Simulation summary

[r2SCAN with HSE06 band edges] KTlO2 (R-3m), Tl on K's site, in the growth that favours it most (remark: further charges may be stable): defect formation energy at the valence band maximum (q = 0) = 0.15 eV
[r2SCAN with HSE06 band edges] ZnInGaO4 (R3m), platinum substitutional on zinc (Pt_Zn), at the allowed chemical potentials that minimize its formation energy: formation energy with the Fermi level at midgap = 1.85 eV
[r2SCAN+rVV10] CsBeAuS2 (Cmme), Mössbauer hyperfine parameters of 197Au: quadrupole splitting (QS) at the Au site = -5.24 mm/s, electric field gradient Vzz at Au = -43.6 ×10²¹ V/m², η of the EFG at Au = 0.92
[r2SCAN+SOC] VCo3Ni4 (I4/mmm): magnetic anisotropy constant K = 0.064 MJ/m³, E_MCA = 0.0044 meV per magnetic atom
[r2SCAN+SOC] MgGeSb2 (I-42d) (remark: The undoped crystal's own electrons and holes change the coefficient by 10 μV/K or more up to 10¹⁸ per cm³ at 600 K and up to 10¹⁹ at 900 K, and the second set's often at heavier doping and lower temperature too. Those values hang on the gap, and on giving electrons and holes the same relaxation time. r2SCAN usually makes a gap too narrow. HSE06 gives these bands a gap of 0.87 eV): intrinsic thermopower at 300 K = -21 uV/K
[r2SCAN+SOC] VNiAu (I4mm): magnetic anisotropy constant K = 5.54 MJ/m³, E_MCA = 1.4 meV per magnetic atom
[r²SCAN] V7Ru (Im-3m): Pugh's ductility index (B/G) = 5.09, sound velocity vT (shear mode) = 2.40 km s⁻¹, Debye velocity = 2.72 km s⁻¹, ΘD = 343 K
[r2SCAN+SOC] Cr2RhIr5 (Amm2): magnetic anisotropy constant K = 0.14 MJ/m³, E_MCA = 0.046 meV per magnetic atom
[r²SCAN] Sr3AuZn3 (C2/m), Mössbauer hyperfine parameters of 197Au: quadrupole splitting (QS) at the Au site = 2.54 mm/s, electric field gradient Vzz at Au = 23.8 ×10²¹ V/m², η of the EFG at Au = 0.15
[r²SCAN] Ba3AlGe2 (Pnma): net magnetic moment μ = 0.00 μB per atom
[r2SCAN+SOC] Mn5Ge3 (P6_3/mcm): magnetic anisotropy constant K = -0.18 MJ/m³, E_MCA = -0.025 meV per magnetic atom; vs expt.: magnetic anisotropy constant = 0.03 MJ/m³ (hexagonal Mn5Si3 (D8_8) type, 300 K, c-axis easy, torque)
[r²SCAN] Ho3TaO7 (C222_1): electron polaron mass = 3.9 m_e
[r²SCAN] MnFeIrGe (Pmn2_1): electric field gradient Vzz at Ir = 5.47 ×10²¹ V/m², η of the EFG at Ir = 0.20, magnitude of the Ir quadrupole coupling constant = 108 MHz, highest Ir NQR frequency = 54.3 MHz
[evGW0] Pb2V2O5(SeO3)2 (P-1), at the r2SCAN geometry: calculated Eg (direct) = 4.57 eV
[r2SCAN shifted to the HSE06 gap] Rb5UO6 (C2/m): Δn(λ → ∞) = 0.064
[HSE] Ra2YPtO6 (Fm-3m): largest sphere-integrated Pt moment magnitude = 0.43 μ_B